Computed values

crystal; system; method; remark; result
bare m-HfO2(-111) surface; "C atom (in C4F5; bonded to 2 F and C) of reacted hexafluorobutadiene (split into C4F5 (on Hf and O) and F (on Hf)), coverage = 0.76/nm2"; r2SCAN+rVV10; other products may be lower; "C-F bond length (min) 1.30 Å; longest C–F bond 1.31 Å; length of the C–C bond 1.30 Å; vertical position with respect to the top non-H surface atom prior to adsorption 4.0 Å"
amorphous SiO2 after drying, with 1.4 free OH/nm² and exposed, strained Si centers; C atom (bonded to 3 F and C) of intact adsorbed CF3COOH, coverage = 0.69/nm2; r2SCAN+rVV10; "one small patch, and a learned potential made the glass; the surface is metastable, as it has a lower form; at best metastable, as a reacted form is lower"; "C-F bond length (min) 1.33 Å; longest C–F bond 1.34 Å; length of the C–C bond 1.54 Å; vertical position with respect to the top non-H surface atom prior to adsorption 1.8 Å"
clean (010)-oriented NiSi surface (Pnma convention, b shorter than a and c); "C atom (in C4F6, which has no bond to the surface; bonded to 2 F and 2 C; one of 2 alike) of reacted octafluorocyclobutane (split into C4F6 (with no bond to the surface) and 2 × F (on Si)), coverage = 0.89/nm2"; r2SCAN+rVV10; "the thin slab distorts; the surface is metastable, as it has a lower form; other products may be lower"; "C-F bond length (min) 1.34 Å; longest C–F bond 1.36 Å; minimum C–C bond length 1.50 Å; max. C-C bond distance 1.57 Å; vertical position with respect to the top non-H surface atom prior to adsorption 3.6 Å"
hydroxylated α-Al2O3(0001), with 15.3 bridging OH per nm²; "C atom (in C5HF6O2, which has no bond to the surface; bonded to 3 F and C; one of 2 alike) of reacted hexafluoroacetylacetone (enol) (split into C5HF6O2 (with no bond to the surface) and H (on O)), coverage 0.73 per nm²"; r2SCAN+rVV10; other products may be lower; "C-F bond length (min) 1.34 Å; longest C–F bond 1.35 Å; length of the C–C bond 1.55 Å; vertical position with respect to the top non-H surface atom prior to adsorption 3.8 Å"